First-principles data

| compound | symmetry | case | theory | remark | result |
|---|---|---|---|---|---|
| L10 PtMn | - | Si$_{\mathrm{Pt}}$ defect, 1/16 substitution | rVV10 | doubtful: the run may have ended in a false, metastable or unconverged electronic or spin state | N(E) within ~0.4 eV of E$_{F}$ 0.587 states/eV per atom; largest on-site spin moment 3.316 μ_B |
| Ba2Au4AgSi3 | C222 | Zn substituting for Si (5-fold site), 1 in 9 | DFT-r2SCAN | - | N(E) within ~0.4 eV of E$_{F}$ 0.355 states/eV per atom |
| BaNi3 | P63/mmc | Y substituting for Ba, 1 in 8 | HSEsol | - | N(E) within ~0.4 eV of E$_{F}$ 0.544 states/eV per atom |
| orthorhombic Ti$_{3}$Co$_{5}$ | No. 55 | V$_{\mathrm{Ti}}^{0}$ defect (10-fold site), 32 atoms/cell | SOGGA | - | N(E) within ~0.4 eV of E$_{F}$ 1.039 states/eV per atom; spin polarization near E$_{F}$ -27.11 %; total magnetic moment per cell 11.93 μ_B; largest on-site spin moment 1.890 μ_B |
| tetragonal ZrNbNi$_{2}$Ge$_{4}$ | No. 99 | - | DFT-PBEsol | - | N(E) within ~0.4 eV of E$_{F}$ 0.625 states/eV per atom; largest on-site spin moment 0.000 μ_B |
| tetragonal BaRuIrGe$_{2}$ | No. 119 | V$_{\mathrm{Ge}}^{0}$ defect, 25 atoms/cell | DFT-HSE06 | - | N(E) within ~0.4 eV of E$_{F}$ 0.332 states/eV per atom |
| rhombohedral Pt$_{2}$S$_{3}$ | No. 166 | - | DFT-r2SCAN | - | N(E) within ~0.4 eV of E$_{F}$ 0.226 states/eV per atom |
| CdSe | Fm-3m | Ni substituting for Cd, 1 in 16 | DFT-PBEsol | - | N(E) within ~0.4 eV of E$_{F}$ 0.300 states/eV per atom |
| tetragonal Y$_{5}$Bi$_{4}$Te | No. 87 | V$_{\mathrm{Bi}}^{0}$ defect, 30 atoms/cell | DFT-r2SCAN | - | N(E) within ~0.4 eV of E$_{F}$ 0.338 states/eV per atom |
| monoclinic Au$_{4}$InSb | No. 13 | In$_{\mathrm{Au}}^{0}$ defect (site 2 of 2), 24 atoms/cell | HSEsol | - | N(E) within ~0.4 eV of E$_{F}$ 0.300 states/eV per atom |
| monoclinic Ir$_{16}$NiPt | No. 12 | - | DFT-r2SCAN | - | N(E) within ~0.4 eV of E$_{F}$ 0.999 states/eV per atom; energy relative to the composition-weighted average of Ir$_{8}$Pt and Ir$_{8}$Ni in their I4/mmm forms 0.386 meV atom⁻¹ |
| rhombohedral Sc$_{3}$Rh$_{4}$Ga | No. 166 | - | DFT-r2SCAN | doubtful: the average over energy may be far from the value at the Fermi level itself, and can even change the other way | N(E) within ~0.4 eV of E$_{F}$ 0.303 states/eV per atom |
| Sr2In3 | Fdd2 | neutral Sr vacancy, 30-atom cell | r2SCAN+SOC | - | N(E) within ~0.4 eV of E$_{F}$ 0.563 states/eV per atom |
| tetragonal ScRu$_{2}$Ge$_{2}$ | No. 139 | Ga$_{\mathrm{Ge}}$ defect, Ga doping level: 10% | r2SCAN+rVV10 | - | N(E) within ~0.4 eV of E$_{F}$ 0.535 states/eV per atom |
| Fe7Pt3Ni2 | P2/m | - | v2-sregTM | - | N(E) within ~0.4 eV of E$_{F}$ 0.773 states/eV per atom; spin polarization near E$_{F}$ -46.78 %; largest on-site spin moment 2.792 μ_B |
| Ti10ZnSb5 | C2 | - | DFT (LDA) | doubtful: the average over energy may be far from the value at the Fermi level itself, and can even change the other way | N(E) within ~0.4 eV of E$_{F}$ 0.976 states/eV per atom |
| tetragonal YFe$_{2}$GeP | No. 107 | As$_{\mathrm{P}}$ defect, 1/5 substitution | DFT (LDA) | - | N(E) within ~0.4 eV of E$_{F}$ 0.692 states/eV per atom |
| tetragonal TaCoAl$_{2}$ | No. 123 | Al$_{\mathrm{Co}}^{0}$ defect, 32 atoms/cell | LAK | - | N(E) within ~0.4 eV of E$_{F}$ 0.337 states/eV per atom; spin polarization near E$_{F}$ 0.04 %; total magnetic moment per cell 4.55 μ_B; largest on-site spin moment 1.060 μ_B |
| trigonal Zr$_{5}$TiN$_{6}$ | No. 164 | - | DFT-r2SCAN | - | N(E) within ~0.4 eV of E$_{F}$ 0.340 states/eV per atom |
| θ-TaN | No. 187 | Ba$_{\mathrm{Ta}}$ defect, 1/18 substitution | DFT-PBEsol | - | N(E) within ~0.4 eV of E$_{F}$ 0.194 states/eV per atom |
| Ti6AlGaC | F-43m | - | mBEEF | - | N(E) within ~0.4 eV of E$_{F}$ 0.945 states/eV per atom; spin polarization near E$_{F}$ -14.49 %; largest on-site spin moment 0.290 μ_B; energy relative to the composition-weighted average of Ti$_{6}$Ga$_{2}$C and Ti$_{6}$Al$_{2}$C in their Fm$\bar{3}$m forms 0.864 meV atom⁻¹ |
| rhombohedral Hf$_{2}$RhAl$_{3}$ | No. 166 | Ge$_{\mathrm{Al}}$ defect, Ge doping level: 16.7% | DFT-r2SCAN | - | N(E) within ~0.4 eV of E$_{F}$ 0.660 states/eV per atom |
| Ta2MoRh9 | P4/mmm | neutral Rh vacancy (site 4 of 4), 48-atom cell | DFT-HSE06 | - | N(E) within ~0.4 eV of E$_{F}$ 0.425 states/eV per atom |
| hexagonal La$_{3}$Sc$_{2}$Ge$_{3}$ | No. 193 | Ge$_{\mathrm{Sc}}^{0}$ defect, 32 atoms/cell | DFT-r2SCAN | - | N(E) within ~0.4 eV of E$_{F}$ 0.782 states/eV per atom |